Simulation summary

Crystal & Symmetry & Functional & Result \\
\hline
Mg₃Sr & Fm-3m, no. 225 & PET-OMAD-S (machine-learned potential) & polycrystalline longitudinal sound velocity 4.271 km/s; transverse elastic wave velocity in the polycrystal 2.290 km/s; Debye temperature from elastic constants 252.3 K \\
NiAuBi₂ & P-3m1, no. 164 & HSE06 hybrid DFT & bulk modulus 89 GPa \\